Simulation summary

[HSE06] ferroelectric orthorhombic HfO₂, Ar interstitial (remark: the carriers may be the host's own; a lower state may be missing; a charge may not be stable; the host's gap may be too narrow; the guest may have taken a host atom's site; this method missed its lab check): transition level ε(4+/2+) measured from the VBM = 0.56 eV, transition level ε(4+/2+) measured down from the CBM = 5.51 eV
[HSE06] Se-substitutional Ge in freestanding ML 1T-PtSe₂ (remark: such values missed their lab check): transition level ε(0/−) measured from the VBM = 1.45 eV, transition level ε(0/−) measured down from the CBM = 0.53 eV, Fermi-level position of the 0/-1 charge-state transition, with the vacuum level as zero = -4.68 eV
[r2SCAN+rVV10 + SOC] titanium ad-atom on a free-standing InSe sheet one layer thick (remark: such values missed their lab check): transition level ε(2+/+) measured from the VBM = 0.14 eV, transition level ε(2+/+) measured down from the CBM = 1.90 eV, Fermi-level position of the +2/+1 charge-state transition, with the vacuum level as zero = -6.10 eV, transition level ε(+/0) measured from the VBM = 0.93 eV, transition level ε(+/0) measured down from the CBM = 1.12 eV, Fermi-level position of the +1/0 charge-state transition, with the vacuum level as zero = -5.31 eV
[r²SCAN] N on O's site in amorphous InGaZnO4 (cooled at 270 K/ps), at an O site originally bonded to Zn at 2.00 Å, Zn at 2.00 Å, In at 2.09 Å, Ga at 2.26 Å (remark: a learned potential made the glass; not checked against measurements, and a related check on crystals missed; one site in one model; includes a lasting rearrangement of the glass): transition level ε(+/−) measured from the VBM = 0.88 eV
[r2SCAN with HSE06 band edges] HfZrO₄ (P2₁), Ti incorporated on the Hf sublattice, ordered alloy (remark: less sure for a partly filled d or f shell; the carriers may be the host's own; a charge may not be stable; the host's gap may be too narrow; this method missed its lab check): transition level ε(2+/0) measured from the VBM = 0.82 eV, transition level ε(2+/0) measured down from the CBM = 4.89 eV
[HSE06 + a hydrogenic model with r2SCAN's band mass] alpha-GeTe (R3m), Sb incorporated on the Te sublattice (remark: spin-orbit coupling matters here, and is left out; this method missed its lab check): transition level ε(0/−) measured from the VBM = 0.00 eV, transition level ε(0/−) measured down from the CBM = 0.73 eV
[DD-RSH-CAM] InAl₇N₈ (Cm), Ar interstitial, ordered alloy (remark: the carriers may be the host's own; a lower state may be missing; this method missed its lab check): transition level ε(2+/+) measured from the VBM = 1.01 eV, transition level ε(2+/+) measured down from the CBM = 4.21 eV, transition level ε(+/0) measured from the VBM = 2.60 eV, transition level ε(+/0) measured down from the CBM = 2.63 eV
[DD-r2SCAN] 4H-SiC (P63mc), interstitial C next to interstitial O, in its lowest form at each charge (remark: not checked against measurements): transition level ε(2+/+) measured from the VBM = 1.19 eV, rate of change with pressure of E_T − E_V for the (+2/+1) level = 4 meV/GPa, pressure coefficient of E_C − ε(+2/+1) = -1 meV/GPa
[DD-RSH-CAM] ZnO, Sn incorporated on the Zn sublattice (remark: a less sure level; the host's gap may be too wide): transition level ε(2+/+) measured from the VBM = 3.39 eV, transition level ε(2+/+) measured down from the CBM = 0.55 eV, transition level ε(+/0) measured from the VBM = 3.72 eV, transition level ε(+/0) measured down from the CBM = 0.22 eV
[r2SCAN+rVV10 on r2SCAN geometries] an extra Tl atom in amorphous InGaZnO4, mean over cells' lowest sites (remark: not checked against measurements; a learned potential made the glass; charge or spin leaves the guest in some cells; a charge between them is left out, as it didn't stay on the guest): transition level ε(3+/+) measured from the VBM = 0.54 eV
[G0W0@r2SCAN + r2SCAN relaxation energies] rutile MgF₂ (P4₂/mnm), Sc incorporated on the Mg sublattice (remark: less sure for a partly filled d or f shell; the host's gap may be too narrow; not converged with the cell's size; not checked against measurements): transition level ε(+/0) measured from the VBM = 9.46 eV
[r2SCAN with HSE06 band edges] polar orthorhombic ZrO₂, Rh incorporated on the Zr sublattice (remark: less sure for a partly filled d or f shell; the host's gap may be too narrow): transition level ε(−/2−) measured from the VBM = 3.60 eV, transition level ε(−/2−) measured down from the CBM = 1.90 eV, transition level ε(2−/3−) measured from the VBM = 3.96 eV, transition level ε(2−/3−) measured down from the CBM = 1.54 eV
[HSE06] B-Nb₂O₅, F incorporated on the O sublattice, 8f position, CN = 2 (Nb), average neighbour distance 1.94 Å (remark: the host's gap is unsure; this method missed its lab check): transition level ε(+/0) measured from the VBM = 3.80 eV, transition level ε(+/0) measured down from the CBM = 0.37 eV
[HSE06] β-Ga₂O₃, Ag incorporated on the Ga sublattice, Ga site surrounded by 6 O atoms averaging 2.00 Å away, m_tot(q = -1) = 1 μB, m_tot(q = -2) = 0 μB: transition level ε(−/2−) measured from the VBM = 3.41 eV, transition level ε(−/2−) measured down from the CBM = 0.80 eV
[HSE06] B₄C (Cm), N interstitial (remark: a lower state may be missing; the host's gap may be too narrow; this method missed its lab check): transition level ε(0/−) measured from the VBM = 1.14 eV, transition level ε(0/−) measured down from the CBM = 2.65 eV
[r2SCAN+rVV10 + SOC] S substituting for Ti in free-standing monolayer TiS₃ (remark: such values missed their lab check): transition level ε(+/0) measured from the VBM = -0.31 eV, transition level ε(+/0) measured down from the CBM = 0.83 eV, Fermi-level position of the +1/0 charge-state transition, with the vacuum level as zero = -5.90 eV, transition level ε(0/−) measured from the VBM = 1.27 eV, transition level ε(0/−) measured down from the CBM = -0.75 eV, Fermi-level position of the 0/-1 charge-state transition, with the vacuum level as zero = -4.32 eV
[HSE06] interstitial O in amorphous In-Ga-Zn oxide (In:Ga:Zn = 10:1:1), at a site where it rests at charge 0 as a peroxide ion, with O bonded to Zn at 2.10 Å, In at 2.28 Å, and O bonded to In at 2.18 Å, In at 2.19 Å, In at 2.37 Å (remark: a learned potential made the glass; not checked against measurements, and a related check on crystals missed; one site in one model; includes a lasting rearrangement of the glass): transition level ε(0/2−) measured from the VBM = 1.65 eV
[HSE06] alpha-quartz SiO2 (P3221), C on O's site, in its lowest form at each charge (remark: not checked against measurements): transition level ε(−/2−) measured from the VBM = 5.67 eV
[r2SCAN with HSE06 band edges + a hydrogenic model with r2SCAN's band mass] tetragonal perovskite BaTiO₃, Na interstitial (remark: the perfect host is probably unstable at 0 K; a lower state may be missing; the host's gap is unsure): transition level ε(+/0) measured from the VBM = 3.31 eV, transition level ε(+/0) measured down from the CBM = 0.00 eV
[r2SCAN+rVV10 + SOC] vacancy of Sn beside a vacancy of S in free-standing monolayer 1T-SnS2 (remark: one charge is never the lowest in HSE06 (negative U); an unsure charge correction; such values missed their lab check): transition level ε(−/2−) measured from the VBM = 2.04 eV, transition level ε(−/2−) measured down from the CBM = -0.08 eV, Fermi-level position of the -1/-2 charge-state transition, with the vacuum level as zero = -5.07 eV
[r2SCAN with HSE06 band edges + a hydrogenic model with r2SCAN's band mass] Si, Al interstitial (remark: a lower state may be missing): transition level ε(+/0) measured from the VBM = 1.11 eV, transition level ε(+/0) measured down from the CBM = 0.03 eV; vs experiment: Si (Fd-3m): defect level above the valence band 0.17 eV (for Al, donor, interstitial, after irradiation)
[G0W0@r2SCAN + r2SCAN relaxation energies] C (Fd-3m), Bi on C's site (remark: spin-orbit coupling matters here, and is left out; not converged with the cell's size; the host's gap may be too narrow; not checked against measurements): transition level ε(+/0) measured from the VBM = 4.76 eV, transition level ε(0/−) measured from the VBM = 5.79 eV
[r2SCAN+rVV10 + SOC] C adsorbed on a freestanding phosphorene monolayer (remark: the same atoms are lower as another defect; such values missed their lab check): transition level ε(+/0) measured from the VBM = -0.27 eV, transition level ε(+/0) measured down from the CBM = 1.31 eV, Fermi-level position of the +1/0 charge-state transition, with the vacuum level as zero = -5.47 eV, transition level ε(0/−) measured from the VBM = 0.80 eV, transition level ε(0/−) measured down from the CBM = 0.23 eV, Fermi-level position of the 0/-1 charge-state transition, with the vacuum level as zero = -4.39 eV
[DD-r2SCAN] hafnon (HfSiO₄), La incorporated on the Hf sublattice, lowest-energy configuration for each charge state (remark: not checked against measurements): transition level ε(+/0) measured from the VBM = 0.97 eV, rate of change with pressure of E_T − E_V for the (+1/0) level = -5 meV/GPa, pressure coefficient of E_C − ε(+1/0) = 30 meV/GPa